Q: What does r²SCAN+rVV10 give for PbC2O4 (space group P-1)?
A: The nearest neighbours (C–O) is 1.25 Å and the nearest neighbours (Pb–O) is 2.45 Å.

Q: What does r2SCAN meta-GGA give for Mg2Ba13 (space group P-1)?
A: The nearest neighbours (Ba–Mg) is 3.68 Å and the nearest neighbours (Ba–Ba) is 4.16 Å.

Task: estimate the r²SCAN+rVV10 result for CaKBr2Cl (space group Cmcm).
Answer: nearest neighbours (Ca–Cl) 2.72 Å, nearest neighbours (Ca–Br) 2.90 Å and nearest neighbours (K–Cl) 3.12 Å

Q: What does r2SCAN meta-GGA give for IrRhAs6 (space group C2/m)?
A: The nearest neighbours (Ir–As) is 2.45 Å and the nearest neighbours (Rh–As) is 2.45 Å.

Task: estimate the r²SCAN+rVV10 result for BiAgCs2 (space group Cmcm).
Answer: nearest neighbours (Ag–Bi) 2.76 Å and nearest neighbours (Cs–Ag) 3.89 Å

Task: estimate the r²SCAN+rVV10 result for C7H18N2O6 (space group P21).
Answer: nearest neighbours (H–O) 0.97 Å, nearest neighbours (H–N) 1.05 Å, nearest neighbours (C–H) 1.09 Å and nearest neighbours (C–O) 1.24 Å

Task: estimate the r²SCAN+rVV10 result for SnAlSe (space group R-3m).
Answer: nearest neighbours (Al–Se) 2.54 Å and nearest neighbours (Al–Sn) 2.63 Å

Task: estimate the r2SCAN meta-GGA result for MgCd3C4O12 (space group R-3).
Answer: nearest neighbours (C–O) 1.28 Å, nearest neighbours (Mg–O) 2.09 Å and nearest neighbours (Cd–O) 2.29 Å

Q: What does r2SCAN meta-GGA give for Pt3Ba2 (space group Cmce)?
A: The nearest neighbours (Pt–Pt) is 2.71 Å and the nearest neighbours (Ba–Pt) is 3.23 Å.

Task: estimate the r²SCAN+U result for Tl2CaCoF6 (space group R-3m).
Answer: nearest neighbours (Co–F) 2.05 Å, nearest neighbours (Ca–F) 2.23 Å and nearest neighbours (Tl–F) 2.97 Å

Q: What does r²SCAN+U give for TiNiSr2O6 (space group Fm-3m)?
A: The nearest neighbours (Ni–O) is 1.88 Å, the nearest neighbours (Ti–O) is 1.95 Å and the nearest neighbours (Sr–O) is 2.70 Å.

Q: What does r2SCAN meta-GGA give for Pa2Cs3O5F2 (space group I4/mmm)?
A: The nearest neighbours (Pa–O) is 2.22 Å, the nearest neighbours (Pa–F) is 2.36 Å, the nearest neighbours (Cs–F) is 3.11 Å and the nearest neighbours (Cs–O) is 3.13 Å.

Q: What does r2SCAN meta-GGA give for GaNbP2O12S (space group Cc)?
A: The nearest neighbours (S–O) is 1.45 Å, the nearest neighbours (P–O) is 1.48 Å, the nearest neighbours (Nb–O) is 1.89 Å and the nearest neighbours (Ga–O) is 1.90 Å.

Task: estimate the r2SCAN meta-GGA result for AlGaRu4Sc2 (space group P4/mmm).
Answer: nearest neighbours (Ru–Al) 2.67 Å, nearest neighbours (Sc–Ru) 2.67 Å and nearest neighbours (Ru–Ga) 2.68 Å

Task: estimate the r²SCAN+U result for CrCs2H4F10 (space group P21/c).
Answer: nearest neighbours (H–F) 0.96 Å, nearest neighbours (Cr–F) 1.79 Å and nearest neighbours (Cs–F) 3.08 Å

Task: estimate the r²SCAN+U result for AlCoF5 (space group C2/m).
Answer: nearest neighbours (Al–F) 1.77 Å and nearest neighbours (Co–F) 1.94 Å

Task: estimate the r2SCAN meta-GGA result for CaCrRuP2 (space group I-4m2).
Answer: nearest neighbours (Cr–P) 2.35 Å, nearest neighbours (Ru–P) 2.35 Å and nearest neighbours (Ca–P) 3.09 Å

Task: estimate the r2SCAN meta-GGA result for NiScSi (space group Pnma).
Answer: nearest neighbours (Ni–Si) 2.33 Å and nearest neighbours (Sc–Ni) 2.74 Å

Task: estimate the r²SCAN+U+rVV10 result for ScMnCsCl6 (space group P312).
Answer: nearest neighbours (Sc–Cl) 2.49 Å, nearest neighbours (Mn–Cl) 2.54 Å and nearest neighbours (Cs–Cl) 3.42 Å

Q: What does r²SCAN+rVV10 give for PtCsHCl6 (space group P1)?
A: The nearest neighbours (H–Cl) is 1.45 Å, the nearest neighbours (Pt–Cl) is 2.32 Å and the nearest neighbours (Cs–Cl) is 3.42 Å.

Q: What does r²SCAN+rVV10 give for BiAcCs2Se4 (space group P2/m)?
A: The nearest neighbours (Bi–Se) is 2.99 Å, the nearest neighbours (Ac–Se) is 3.10 Å and the nearest neighbours (Cs–Se) is 3.56 Å.

Q: What does r²SCAN+rVV10 give for C14H14MnN10 (space group P-1)?
A: The nearest neighbours (C–H) is 1.08 Å, the nearest neighbours (N–N) is 1.15 Å, the nearest neighbours (C–N) is 1.29 Å, the nearest neighbours (C–C) is 1.38 Å and the nearest neighbours (Mn–N) is 2.16 Å.

Task: estimate the r²SCAN+rVV10 result for Rb2Se3 (space group Cmc21).
Answer: nearest neighbours (Se–Se) 2.39 Å and nearest neighbours (Rb–Se) 3.37 Å

Q: What does r2SCAN meta-GGA give for Sn2ZnMgBa (space group I-4m2)?
A: The nearest neighbours (Mg–Sn) is 2.85 Å, the nearest neighbours (Zn–Sn) is 2.85 Å and the nearest neighbours (Ba–Sn) is 3.71 Å.